Relaxed structures from a DFT study of C2H6 adsorbed on hydroxylated bixbyite In2O3(111), with 3.4 bridging OH per nm²

They can include metastable forms and reference structures, such as a clean host or a free molecule. Learned potentials proposed many of the starting structures, and made any amorphous part.

A slab (C2H18In48O78), relaxed in r2SCAN+rVV10 with the first 49 atoms held:
146
Lattice="14.3236 0 0 -7.1618 12.4046 0 0 0 32" pbc="T T F"
H 4.276 0.312 5.001
H 11.913 3.546 5
H 5.291 8.563 5
H 0.086 6.326 5.257
H -1.729 9.163 5.256
H 1.632 9.319 5.257
O 4.125 0.157 5.938
O 12.12 3.493 5.937
O 5.232 8.755 5.94
O -0.043 6.332 6.211
O 1.694 9.202 6.211
O -1.659 9.272 6.21
O 3.449 5.996 6.622
O -3.696 6.417 6.621
O 0.241 12.394 6.621
O 8.838 3.029 6.812
O 5.363 3.233 6.812
O 7.277 6.14 6.812
O 10.528 0.131 6.859
O 2.008 3.218 6.858
O 8.942 9.053 6.859
In -1.904 5.331 7.169
In 3.492 8.091 7.17
In -1.595 11.385 7.169
In 3.666 1.933 7.328
In 7.031 1.986 7.265
In 10.812 2.209 7.328
In 9.084 5.096 7.264
In 5.364 5.319 7.264
In 7 8.26 7.328
In -0.003 8.269 7.389
In 1.7 5.216 7.525
In -3.497 8.32 7.525
In 1.79 11.269 7.525
In 0.347 2.245 7.673
In -5.394 10.978 7.673
In 5.04 11.583 7.672
O 1.87 0.644 7.817
O 12.826 1.298 7.816
O 6.782 10.46 7.818
O -0.257 4.351 8.133
O 3.517 10.007 8.134
O -3.268 10.448 8.133
O 5.279 0.783 8.196
O 11.002 4.181 8.196
O 5.197 7.437 8.195
O -1.653 7.294 8.305
O 1.667 7.327 8.305
O -0.021 10.185 8.306
O 7.312 2.247 9.328
O 5.448 4.944 9.327
O 8.717 5.21 9.327
O 10.551 1.843 9.525
O 3.479 2.342 9.525
O 7.447 8.217 9.524
O 1.94 4.882 9.69
O -3.907 8.28 9.691
O 1.959 11.647 9.689
O 0.29 2.021 9.848
O -5.559 11.138 9.849
O 5.263 11.647 9.848
In 2.056 0.872 10.168
In 5.413 1.282 10.206
In 12.535 1.345 10.169
In 10.501 4.048 10.205
In 5.562 7.071 10.204
In 6.887 10.184 10.169
In -0.002 4.139 10.313
In -3.579 10.331 10.317
In 3.574 10.338 10.312
In 7.158 4.133 10.366
In 8.758 1.199 10.461
In 3.817 4.217 10.461
In 1.784 6.926 10.455
In 8.901 6.986 10.459
In -2.061 7.393 10.457
In 0.267 10.489 10.455
O -0.3 6.248 10.772
O 1.893 9.028 10.771
O -1.604 9.532 10.777
O -1.936 3.385 10.949
O 5.192 9.037 10.948
O -3.266 12.383 10.948
O 6.875 0.05 11.129
O 10.837 5.929 11.131
O 3.766 6.423 11.129
O 5.597 3.04 11.376
O 8.886 3.329 11.376
O 6.992 6.032 11.374
O 12.646 0.941 12.314
O 1.65 0.979 12.313
O 7.181 10.483 12.313
O 9.131 0.847 12.463
O 0.263 3.947 12.492
O 3.324 4.071 12.463
O 9.019 7.487 12.459
O -3.876 10.196 12.5
O 3.609 10.664 12.491
O 1.491 6.976 12.778
O -1.874 7.622 12.802
O 0.372 10.209 12.801
In 2.109 9.09 12.949
In -0.352 6.034 12.954
In -1.758 9.69 12.961
In -1.696 3.055 13.111
In 5.358 9.411 13.11
In -3.673 12.345 13.111
In 14.321 0 13.21
In 7.328 0.012 13.321
In 3.498 6.054 13.321
In 10.646 6.344 13.323
In 8.961 2.954 13.448
In 5.232 3.166 13.449
In 7.279 6.287 13.446
In 10.833 0.176 13.465
In 1.891 2.934 13.464
In 8.748 9.295 13.462
O -2.009 5.056 13.779
O 3.778 8.142 13.778
O -1.781 11.622 13.77
O 7.052 2.124 13.892
O 8.955 5.05 13.892
O 5.466 5.236 13.891
O 3.673 1.84 14.044
O 10.889 2.267 14.044
O 6.907 8.299 14.041
O 0.029 1.94 14.404
O -5.503 11.406 14.404
O 5.462 11.462 14.404
O 2.168 4.794 14.695
O -4.142 8.105 14.719
O 1.924 11.897 14.704
H 0.555 7.617 14.994
H -0.109 1.949 15.357
H -1.773 8.663 15.437
H 5.525 11.337 15.357
H -5.426 11.522 15.357
H 2.36 4.762 15.636
H -4.349 7.913 15.638
H -0.44 9.84 15.595
H 1.862 12.108 15.64
C 0.13 7.776 15.991
C -0.871 8.922 16.003
H -0.329 6.835 16.301
H 0.976 7.97 16.654
H -1.208 9.151 17.016

A slab (C2H18In48O78), relaxed in r2SCAN+rVV10 with the first 49 atoms held:
146
Lattice="14.3236 0 0 -7.1618 12.4046 0 0 0 32" pbc="T T F"
H 4.276 0.312 5.001
H 11.913 3.546 5
H 5.291 8.563 5
H 0.086 6.326 5.257
H -1.729 9.163 5.256
H 1.632 9.319 5.257
O 4.125 0.157 5.938
O 12.12 3.493 5.937
O 5.232 8.755 5.94
O -0.043 6.332 6.211
O 1.694 9.202 6.211
O -1.659 9.272 6.21
O 3.449 5.996 6.622
O -3.696 6.417 6.621
O 0.241 12.394 6.621
O 8.838 3.029 6.812
O 5.363 3.233 6.812
O 7.277 6.14 6.812
O 10.528 0.131 6.859
O 2.008 3.218 6.858
O 8.942 9.053 6.859
In -1.904 5.331 7.169
In 3.492 8.091 7.17
In -1.595 11.385 7.169
In 3.666 1.933 7.328
In 7.031 1.986 7.265
In 10.812 2.209 7.328
In 9.084 5.096 7.264
In 5.364 5.319 7.264
In 7 8.26 7.328
In -0.003 8.269 7.389
In 1.7 5.216 7.525
In -3.497 8.32 7.525
In 1.79 11.269 7.525
In 0.347 2.245 7.673
In -5.394 10.978 7.673
In 5.04 11.583 7.672
O 1.87 0.644 7.817
O 12.826 1.298 7.816
O 6.782 10.46 7.818
O -0.257 4.351 8.133
O 3.517 10.007 8.134
O -3.268 10.448 8.133
O 5.279 0.783 8.196
O 11.002 4.181 8.196
O 5.197 7.437 8.195
O -1.653 7.294 8.305
O 1.667 7.327 8.305
O -0.021 10.185 8.306
O 7.312 2.247 9.328
O 5.448 4.944 9.327
O 8.717 5.21 9.327
O 10.551 1.843 9.525
O 3.479 2.342 9.525
O 7.447 8.217 9.524
O 1.94 4.882 9.69
O -3.907 8.28 9.691
O 1.959 11.646 9.689
O 0.29 2.021 9.848
O -5.559 11.137 9.849
O 5.262 11.647 9.848
In 2.056 0.872 10.168
In 5.413 1.282 10.206
In 12.535 1.345 10.168
In 10.501 4.048 10.205
In 5.562 7.071 10.204
In 6.886 10.184 10.168
In -0.002 4.138 10.313
In -3.579 10.331 10.316
In 3.574 10.337 10.312
In 7.159 4.134 10.366
In 8.759 1.199 10.46
In 3.817 4.217 10.461
In 1.784 6.926 10.455
In 8.902 6.986 10.459
In -2.06 7.393 10.457
In 0.267 10.489 10.455
O -0.299 6.248 10.773
O 1.893 9.028 10.771
O -1.603 9.531 10.778
O -1.936 3.385 10.948
O 5.192 9.037 10.948
O -3.266 12.383 10.948
O 6.875 0.05 11.129
O 10.838 5.929 11.131
O 3.766 6.423 11.129
O 5.597 3.04 11.376
O 8.886 3.329 11.375
O 6.993 6.032 11.374
O 12.645 0.94 12.314
O 1.649 0.979 12.313
O 7.181 10.483 12.313
O 9.131 0.847 12.463
O 0.263 3.945 12.491
O 3.325 4.071 12.463
O 9.02 7.487 12.459
O -3.876 10.196 12.499
O 3.608 10.664 12.492
O 1.491 6.976 12.78
O -1.872 7.622 12.803
O 0.373 10.209 12.802
In -0.351 6.032 12.954
In 2.109 9.089 12.95
In -1.758 9.689 12.962
In -1.696 3.054 13.11
In 5.359 9.411 13.11
In -3.673 12.344 13.11
In 14.32 -0.001 13.21
In 7.328 0.011 13.322
In 3.498 6.053 13.321
In 10.648 6.344 13.323
In 8.962 2.954 13.448
In 5.232 3.165 13.449
In 7.28 6.287 13.446
In 10.833 0.175 13.464
In 1.891 2.933 13.463
In 8.749 9.295 13.462
O -2.008 5.055 13.779
O 3.779 8.141 13.777
O -1.781 11.621 13.769
O 7.052 2.124 13.892
O 8.956 5.05 13.893
O 5.466 5.236 13.891
O 3.673 1.839 14.043
O 10.889 2.267 14.044
O 6.908 8.299 14.041
O 0.028 1.94 14.404
O -5.502 11.406 14.404
O 5.462 11.461 14.404
O 2.166 4.792 14.693
O -4.136 8.109 14.716
O 1.924 11.899 14.705
H 0.582 7.583 15.033
H -0.109 1.947 15.357
H -1.737 8.648 15.447
H 5.524 11.336 15.357
H -5.425 11.52 15.357
H 2.346 4.765 15.637
H -4.335 7.921 15.638
H -0.404 9.826 15.59
H 1.861 12.122 15.638
C 0.164 7.77 16.027
C -0.838 8.916 16.014
H -0.294 6.838 16.367
H 1.014 7.983 16.679
H -1.178 9.164 17.022

A slab (C2H18In48O78), relaxed in r2SCAN+rVV10 with the first 49 atoms held:
146
Lattice="14.3236 0 0 -7.1618 12.4046 0 0 0 32" pbc="T T F"
H 4.276 0.312 5.001
H 11.913 3.546 5
H 5.291 8.563 5
H 0.086 6.326 5.257
H -1.729 9.163 5.256
H 1.632 9.319 5.257
O 4.125 0.157 5.938
O 12.12 3.493 5.937
O 5.232 8.755 5.94
O -0.043 6.332 6.211
O 1.694 9.202 6.211
O -1.659 9.272 6.21
O 3.449 5.996 6.622
O -3.696 6.417 6.621
O 0.241 12.394 6.621
O 8.838 3.029 6.812
O 5.363 3.233 6.812
O 7.277 6.14 6.812
O 10.528 0.131 6.859
O 2.008 3.218 6.858
O 8.942 9.053 6.859
In -1.904 5.331 7.169
In 3.492 8.091 7.17
In -1.595 11.385 7.169
In 3.666 1.933 7.328
In 7.031 1.986 7.265
In 10.812 2.209 7.328
In 9.084 5.096 7.264
In 5.364 5.319 7.264
In 7 8.26 7.328
In -0.003 8.269 7.389
In 1.7 5.216 7.525
In -3.497 8.32 7.525
In 1.79 11.269 7.525
In 0.347 2.245 7.673
In -5.394 10.978 7.673
In 5.04 11.583 7.672
O 1.87 0.644 7.817
O 12.826 1.298 7.816
O 6.782 10.46 7.818
O -0.257 4.351 8.133
O 3.517 10.007 8.134
O -3.268 10.448 8.133
O 5.279 0.783 8.196
O 11.002 4.181 8.196
O 5.197 7.437 8.195
O -1.653 7.294 8.305
O 1.667 7.327 8.305
O -0.021 10.185 8.306
O 7.313 2.247 9.328
O 5.449 4.945 9.327
O 8.717 5.211 9.327
O 10.551 1.843 9.525
O 3.479 2.342 9.525
O 7.448 8.217 9.525
O 1.941 4.881 9.689
O -3.907 8.28 9.69
O 1.959 11.644 9.691
O 0.29 2.02 9.848
O -5.56 11.139 9.848
O 5.26 11.646 9.849
In 2.056 0.873 10.169
In 5.415 1.282 10.205
In 12.535 1.345 10.168
In 10.501 4.048 10.205
In 5.563 7.071 10.205
In 6.886 10.185 10.168
In 0 4.138 10.312
In -3.58 10.333 10.313
In 3.572 10.335 10.317
In 7.16 4.135 10.366
In 8.758 1.199 10.46
In 3.818 4.216 10.46
In 1.785 6.926 10.454
In 8.902 6.987 10.461
In -2.059 7.393 10.455
In 0.268 10.489 10.457
O -0.293 6.248 10.771
O 1.891 9.024 10.778
O -1.604 9.536 10.773
O -1.934 3.386 10.948
O 5.192 9.038 10.947
O -3.265 12.385 10.948
O 6.875 0.05 11.132
O 10.838 5.928 11.129
O 3.764 6.422 11.128
O 5.599 3.041 11.375
O 8.886 3.329 11.375
O 6.993 6.033 11.376
O 12.646 0.94 12.313
O 1.65 0.98 12.313
O 7.182 10.483 12.312
O 9.133 0.846 12.461
O 0.266 3.945 12.491
O 3.327 4.069 12.462
O 9.022 7.486 12.463
O -3.88 10.201 12.491
O 3.604 10.66 12.499
O 1.491 6.973 12.8
O -1.87 7.622 12.78
O 0.371 10.21 12.804
In -0.347 6.03 12.951
In 2.105 9.08 12.963
In -1.766 9.689 12.954
In -1.694 3.054 13.11
In 5.362 9.41 13.109
In -3.672 12.343 13.11
In 14.321 -0.001 13.21
In 7.329 0.007 13.324
In 3.505 6.049 13.32
In 10.652 6.345 13.321
In 8.963 2.953 13.447
In 5.236 3.163 13.448
In 7.284 6.287 13.449
In 10.834 0.176 13.463
In 1.894 2.932 13.464
In 8.753 9.296 13.463
O -2.004 5.058 13.777
O 3.791 8.133 13.768
O -1.783 11.612 13.779
O 7.054 2.12 13.893
O 8.96 5.049 13.891
O 5.472 5.232 13.892
O 3.677 1.837 14.043
O 10.891 2.268 14.042
O 6.915 8.3 14.043
O 0.03 1.94 14.404
O -5.5 11.406 14.404
O 5.464 11.463 14.404
O 2.177 4.786 14.704
O -4.098 8.129 14.693
O 1.926 11.924 14.715
H -0.858 8.036 15.031
H -0.109 1.949 15.357
H 5.526 11.338 15.357
H -5.424 11.522 15.357
H 1.609 7.828 15.548
H 1.167 9.555 15.482
H 2.402 4.729 15.637
H -4.216 7.983 15.636
H 1.863 12.185 15.639
C -0.472 8.238 16.036
C 1.004 8.61 16.014
H -1.084 9.039 16.458
H -0.653 7.335 16.622
H 1.396 8.757 17.023

A slab (C2H18In48O78), relaxed in r2SCAN+rVV10 with the first 49 atoms held:
146
Lattice="14.3236 0 0 -7.1618 12.4046 0 0 0 32" pbc="T T F"
H 4.276 0.312 5.001
H 11.913 3.546 5
H 5.291 8.563 5
H 0.086 6.326 5.257
H -1.729 9.163 5.256
H 1.632 9.319 5.257
O 4.125 0.157 5.938
O 12.12 3.493 5.937
O 5.232 8.755 5.94
O -0.043 6.332 6.211
O 1.694 9.202 6.211
O -1.659 9.272 6.21
O 3.449 5.996 6.622
O -3.696 6.417 6.621
O 0.241 12.394 6.621
O 8.838 3.029 6.812
O 5.363 3.233 6.812
O 7.277 6.14 6.812
O 10.528 0.131 6.859
O 2.008 3.218 6.858
O 8.942 9.053 6.859
In -1.904 5.331 7.169
In 3.492 8.091 7.17
In -1.595 11.385 7.169
In 3.666 1.933 7.328
In 7.031 1.986 7.265
In 10.812 2.209 7.328
In 9.084 5.096 7.264
In 5.364 5.319 7.264
In 7 8.26 7.328
In -0.003 8.269 7.389
In 1.7 5.216 7.525
In -3.497 8.32 7.525
In 1.79 11.269 7.525
In 0.347 2.245 7.673
In -5.394 10.978 7.673
In 5.04 11.583 7.672
O 1.87 0.644 7.817
O 12.826 1.298 7.816
O 6.782 10.46 7.818
O -0.257 4.351 8.133
O 3.517 10.007 8.134
O -3.268 10.448 8.133
O 5.279 0.783 8.196
O 11.002 4.181 8.196
O 5.197 7.437 8.195
O -1.653 7.294 8.305
O 1.667 7.327 8.305
O -0.021 10.185 8.306
O 7.313 2.247 9.327
O 5.449 4.945 9.327
O 8.717 5.211 9.327
O 10.551 1.843 9.524
O 3.479 2.342 9.525
O 7.448 8.217 9.525
O 1.941 4.881 9.689
O -3.907 8.28 9.69
O 1.959 11.645 9.691
O 0.29 2.02 9.848
O -5.56 11.139 9.848
O 5.26 11.647 9.849
In 2.056 0.873 10.169
In 5.415 1.283 10.205
In 12.535 1.345 10.168
In 10.501 4.048 10.205
In 5.563 7.072 10.205
In 6.886 10.185 10.168
In 0 4.138 10.312
In -3.58 10.333 10.313
In 3.572 10.335 10.317
In 7.159 4.135 10.365
In 8.758 1.199 10.46
In 3.818 4.216 10.46
In 1.785 6.926 10.454
In 8.902 6.987 10.461
In -2.059 7.393 10.455
In 0.268 10.489 10.457
O -0.293 6.248 10.771
O 1.891 9.024 10.778
O -1.605 9.536 10.773
O -1.934 3.386 10.948
O 5.192 9.039 10.947
O -3.265 12.385 10.948
O 6.874 0.05 11.132
O 10.838 5.928 11.129
O 3.764 6.422 11.128
O 5.599 3.041 11.375
O 8.886 3.329 11.375
O 6.993 6.034 11.376
O 12.647 0.941 12.313
O 1.65 0.98 12.313
O 7.182 10.483 12.312
O 9.133 0.847 12.46
O 0.266 3.945 12.491
O 3.327 4.07 12.462
O 9.022 7.486 12.463
O -3.88 10.201 12.491
O 3.603 10.66 12.499
O 1.491 6.974 12.801
O -1.869 7.622 12.78
O 0.371 10.211 12.803
In -0.347 6.03 12.95
In 2.105 9.079 12.962
In -1.766 9.689 12.954
In -1.694 3.055 13.11
In 5.362 9.41 13.11
In -3.672 12.343 13.11
In 14.322 -0.001 13.21
In 7.329 0.008 13.323
In 3.504 6.049 13.321
In 10.652 6.345 13.321
In 8.963 2.953 13.447
In 5.236 3.163 13.448
In 7.284 6.287 13.449
In 10.834 0.176 13.462
In 1.894 2.932 13.464
In 8.753 9.297 13.463
O -2.004 5.058 13.777
O 3.791 8.133 13.768
O -1.783 11.612 13.779
O 7.054 2.12 13.893
O 8.96 5.049 13.891
O 5.472 5.232 13.892
O 3.677 1.838 14.043
O 10.891 2.269 14.041
O 6.915 8.3 14.043
O 0.03 1.94 14.404
O -5.499 11.407 14.404
O 5.464 11.463 14.404
O 2.178 4.786 14.704
O -4.098 8.129 14.693
O 1.925 11.928 14.716
H -0.86 8.078 15.024
H -0.109 1.949 15.357
H 5.525 11.338 15.357
H -5.424 11.523 15.357
H 1.193 9.576 15.465
H 2.403 4.728 15.637
H 1.588 7.839 15.575
H -4.214 7.985 15.636
H 1.862 12.195 15.638
C -0.487 8.318 16.026
C 0.998 8.648 16.015
H -1.084 9.153 16.399
H -0.704 7.447 16.648
H 1.381 8.807 17.025
